Simulation summary

1. InGaZnO4 (amorphous), O atom (bonded to 1 In, 1 Ga and 2 Zn; 3.82 Å from the defect) at interstitial H (charge -1; as H on metal; nearest metals In at 1.9 Å, Ga at 2.0 Å, Zn at 2.6 Å, Ga at 3.1 Å and Zn at 3.4 Å): HSE06 on r2SCAN geometries (remark: such values missed their lab check; a learned potential made the glass; usually not the lowest form at this charge; the sign means little, as η is near 1) nuclear quadrupole coupling constant C_Q of ¹⁷O 2.46 MHz